First-principles data

1. BiScO3 [C2/c]: r2SCAN+rVV10 total magnetic moment per atom 0.00 Bohr magnetons per atom
2. Cu28 La3 O48 Si1 [P1, no. 1]: r2SCAN+U compression modulus 183 GPa
3. C1 Hf3 Sb1 [Cmcm, no. 63]: DFT-r2SCAN compression modulus 153 GPa
4. Lu(SeO3)F [P21/m]: DFT-HSE06 theoretical band gap Eg 5.54 eV
5. Ca1 O2 V1 [R3̄m, no. 166]: r2SCAN+U G 98 GPa, Young's modulus 240 GPa
6. CuAu-ordered InAlAs₂ (100) [P4̄m2, no. 115]: DFT-r2SCAN γ_surf 0.70 J m-2
7. Al2 Ba3 Si2 [Immm, no. 71]: r2SCAN+rVV10 E_surf for the lowest-energy termination of the most easily formed face 0.42 J m-2, electron work function for the energetically most favorable surface orientation and termination 1.80 eV
8. zirconium titanate (ZrTiO₄) [P2/c, no. 13]: DFT-HSE06 total magnetic moment per atom 0.00 Bohr magnetons per atom
9. Mg2HgSe3 [Cc]: the study of doping limits (r2SCAN+rVV10, against HSE06's band edges) E_CBM − E_pin for n-type doping -0.06 eV, p-type doping limit above the VBM 0.32 eV, larger of the n-type and p-type doping limits 0.32 eV
10. Mn1 Se4 Ti1 [P2/m, no. 10]: optB88-vdW calculated density 5.37 g/cc, energy above the convex hull of competing phases 20 meV/atom, electronic DOS g(EF) 0.31 per eV per atom
11. β-InSe [P63/mmc]: HSE06+D3 E_form -0.59 eV/atom [observed: InSe (phase not stated): formation enthalpy = -28.2 kcal/mol (298 K, combustion calorimetry)]
12. jacobsite (manganese ferrite): PET-OMATPES, in a cluster expansion on structures that the potential relaxed and DFT didn't energy of ordering from the cluster expansion of a machine-learned force field -20 meV/atom
13. Ru1 Se1 Te1 [P2₁3, no. 198]: r2SCAN+rVV10 calculated density 8.61 g/cc, energy above the convex hull of competing phases 12 meV/atom, energy of cohesion 4.44 eV/atom
14. Ba3ZnRu2O9 [P63/mmc]: DFT-r2SCAN total magnetic moment per atom 0.00 Bohr magnetons per atom
15. In1 K2 Na1 Sb2 [Cmce, no. 64]: DFT-r2SCAN (remark: no self-trapped carrier was found) hole self-trapping energy 0.00 eV
16. Li2SnI6 [P-31m]: r2SCAN+rVV10 G 7 GPa, Young's modulus 18 GPa
17. Bi6 O12 Te1 (112̄0) [R3̄, no. 148]: DFT-r2SCAN VBM depth below vacuum 5.26 eV
18. CsK(ClO4)2 [P21/m], (210) surface: DFT-r2SCAN γ_surf 0.12 J m-2
19. Br6 O18 Pd1 Rb2 (101̄1) [R3̄, no. 148]: DFT-r2SCAN E_ads of H₂O (this calculation's functional) -0.56 eV
20. Cu2 Se3 Si1 Te1 Zn1 [P1, no. 1]: r2SCAN+rVV10 volume per atom 22.1 A^3/atom
21. PZT 20/80 (Pb₅ZrTi₄O₁₅) [Cmm2, no. 35]: DFT-r2SCAN E_form -2.57 eV/atom
22. Hf5 Sb9 [P4/n, no. 85]: DFT-r2SCAN compression modulus 92 GPa
23. Bi24NbAs7S48 [P1]: r2SCAN+rVV10 G 11 GPa, Young's modulus 29 GPa
24. A15 V3Pd [Pm-3n], (110) surface, slab: large: RPBE S adsorption energy (RPBE) -3.37 eV
25. Pd6 Sb1 Sn1 [P4/mmm, no. 123]: DFT-r2SCAN calculated density 11.30 g/cc, energy above the convex hull of competing phases 32 meV/atom, energy of cohesion 4.22 eV/atom, electronic DOS g(EF) 0.47 per eV per atom
26. Dy5 Mo2 O12 [C2/m, no. 12]: DFT-r2SCAN calculated density 7.97 g/cc, energy above the convex hull of competing phases -34 meV/atom
27. InSbSe [P-3m1], (0001) surface: r2SCAN+rVV10 γ_surf 0.14 J m-2
28. Zr5MnSb2 [I4/mcm]: DFT-r2SCAN volume per atom 21.5 A^3/atom
29. In3 Se4 (0001) [R3̄m, no. 166]: r2SCAN+rVV10 E_vac − EF 5.17 eV
30. SrSiN2 [P21/c]: the study of doping limits (r2SCAN+rVV10, against HSE06's band edges) E_CBM − E_pin for n-type doping 0.33 eV, p-type doping limit above the VBM -0.01 eV, larger of the n-type and p-type doping limits 0.33 eV
31. As7 Bi24 Pd1 S48 [P1, no. 1]: DFT-HSE06 theoretical direct gap Eg^dir 1.35 eV
32. SrPt4Bi12 [Im-3]: r2SCAN+rVV10 E_form -0.28 eV/atom